1. β-Si$_3$N$_4$, Vac$_\text{N}$–Vac$_\text{Si}$ center, charge 0, spin 1/2, on the N site with 3 Si at a mean 1.73 Å, about Cs symmetry, nucleus: Si with 4 N at 1.63 to 1.77 Å, 4.28 Å from the atom with the most spin, mean of 2 alike: HSE06 (remark: the isotropic part lacks core polarization) ²⁹Si principal hyperfine coupling constant (smallest in magnitude) 0.83 MHz, intermediate-magnitude principal value of the ²⁹Si hyperfine tensor 1.92 MHz, largest-magnitude principal value of the ²⁹Si hyperfine tensor 2.24 MHz
2. gaseous GeH(NH2)3, name: triaminogermane: ωB97M-V//ωB97X-D3(BJ) N 2p component of the MO emptied upon vertical ionization 98 %, r$_{rms}$ (ionized orbital, vertical ionization) 1.9 Å
3. one CO molecule on free-standing graphene with a ten-atom hole (two fused rings) whose 8 rim atoms each carry one H: HSE06-D3(BJ) on r²SCAN+rVV10 geometries (remark: r2SCAN+rVV10 missed its lab check on the few such cases measured) adsorption energy E$_{ads}$ in the physisorbed state (negative when bound) -0.151 eV
4. w-AlN:La with La at 16.7% of cation sites, (0001) film, +2% biaxial strain, one Al$_{40}$La$_8$N$_{48}$ SQS: LDA (remark: the same calculation in HSE06 missed its lab check) calculated bandgap energy (counting any defect levels) 2.34 eV
5. Ti substituting for Al at the coincidence interface of Al3Sc(111) with O-terminated α-quartz SiO2(0001), one solute atom per 0.87 nm², matched at 3:4 surface cells, rotated by 30°, SiO2 strained by 1.7% and 1.7%: PBEsol (remark: the same calculation in r2SCAN missed its lab check; an idealized interface, with no sites tried inside the SiO2; the partner has distorted; a lower structure may exist; the conductor would break within itself first; the fracture surfaces are metastable; the bare oxygen-rich face may have a lower form) Rice-Wang change in work of separation per solute atom, solute on the Al$_3$Sc fracture surface (negative if embrittling) 0.35 eV
6. monoclinic ZnGaInO$_4$ (#10), Mg$_\text{Zn}$–F$_\text{i}$ center, Ga and Zn ordered in rows, charge 0, spin 1/2, about C1 symmetry, nucleus: F with 1 Ga at 1.85 Å and 1 Mg at 1.88 Å, part of the defect, 2.26 Å from the atom with the most spin: r²SCAN on HSE06 geometries (remark: a lower, rearranged state exists) Voronoi spin population of the atom 0.035 electrons
7. the product complex of the gas-phase ligand exchange InF3 + AlCl3 → InClF2 + AlCl2F, singlet: PBE0-D3(BJ)//ωB97X-D3(BJ) (remark: not checked against measurements) 298 K enthalpy referenced to the isolated reactants -291.5 kJ mol⁻¹
8. β-ZrF$_4$($\bar{1}$11) surface, top Zr atom (originally bonded to 6 F) carrying 2 PMe3, simulation cell with a 1.80 nm² cross-section parallel to the surface: r²SCAN+rVV10 (remark: a state may be metastable) q$_{Bader}$(Zr) 2.71 e, summed ligand Bader charge 0.44 e, displacement of the Zr atom away from the surface 0.05 Å, bond length from the Zr atom to its nearest bonded surface atom 1.98 Å, number of remaining Zr–surface bonds 5
9. gas-phase reaction Cu(acnac)2 → Cu(acnac) + acnac, acnac: 4-methylamino-3-penten-2-onato: PBE0-D3(BJ) (remark: not checked against measurements) bond dissociation enthalpy, ΔH_298 284.1 kJ mol⁻¹, molar reaction entropy Δ_rS_m at 298 K and 1 bar 214 J/(mol K)
10. reaction CoH(PF3)4(g) + Al(C2H5)3(g) → CoAl(s) + 4 PF3(g) + 3 C2H4(g) + 2 H2(g): rev-vdW-DF2 (remark: this method missed its lab check, putting depositions too far uphill) ΔE$_{rxn}$ (electronic) 3.54 eV, reaction Gibbs energy at 200 °C with all gaseous species at partial pressures of 1 bar -1.87 eV, reaction Gibbs energy at 300 °C with all gaseous species at partial pressures of 1 bar -2.85 eV, reaction Gibbs energy at 400 °C with all gaseous species at partial pressures of 1 bar -3.82 eV
11. Si3Ge (P-4m2) with Sn on 2.08% of the Ge sites (2.5×10²⁰ cm⁻³), ordered alloy, periodic array of neutral dopants, at the undoped r2SCAN lattice, no spin-orbit coupling: LAK on r²SCAN geometries (remark: not checked against measurements) no. of free carriers per dopant (host conduction or valence band) 0.00
12. gas-phase DEA pathway from TiF(NH$_2$) to the fragment anion NH$_2$⁻ and its neutral counterpart TiF: B2GP-PLYP-D3(BJ)//ωB97X-D3(BJ) (remark: not checked against measurements) thermodynamic energy threshold E$_{thr}$ at 0 K 3.40 eV
13. prereaction complex for WF$_6$(g) + Si(NH$_2$)$_3$(g) → WF$_5$(g) + SiF(NH$_2$)$_3$(g), doublet; second reactant: a molecular model of a K centre, which is a threefold Si with an unpaired electron; surface modeled: silicon nitride: PBE0-D3(BJ)//ωB97X-D3(BJ) (remark: not checked against measurements; strong spin-orbit coupling is left out) 298 K enthalpy referenced to the isolated reactants -11.7 kJ mol⁻¹
14. deposition of solid Mo from gaseous Mo(CH$_2$CHCH$_2$)$_4$ and HCHO by Mo(CH$_2$CHCH$_2$)$_4$ + 6 HCHO → Mo + 6 C$_2$H$_2$ + 6 CO + 10 H$_2$, with all other species gaseous: ωB97M(2) with measured sublimation enthalpies (remark: the same calculation in ωB97M-V missed its lab check) ΔH_298K for the reaction 11.60 eV
15. HCO on the silicon-terminated (021) surface of C49-phase TiSi$_2$ (lattice parameters a < c < b): optB88-vdW//rev-vdW-DF2 (remark: the same calculation in rev-vdW-DF2 missed its lab check) E$_{form}$ (ref. CH$_4$(g), H$_2$O(g), H$_2$(g)) 1.18 eV
16. gaseous InCl(NH2)2, name: diamidochloroindium: ωB97X-D3(BJ) q$_{Hirshfeld}$(In) 0.69 e, q$_{Hirshfeld}$(Cl) -0.30 e, Hirshfeld charge per amido ligand -0.20 e